TASK run on Al on In's site with added F near the interface of amorphous HfO2 on amorphous In2O3, 3.0 Å into the amorphous In2O3 from interface 1 (remark: one site in one model; one charge is only metastable; the glass itself may hold the carrier; includes a wider rearrangement of the stack; the same calculation in HSE06 missed its lab check) finished: (0/-1) charge transition level above the a-In2O3 VBM = -0.35 eV